Computed values

Formula; Symmetry; Theory; Binding energy of the direct exciton including lattice screening [eV]; Direct-exciton radius r_exc including lattice polarization [Å]
Mg3Ga3N5; P21/c; Pollmann-Büttner model on r2SCAN, with the ions' screening; 0.0194; 31.2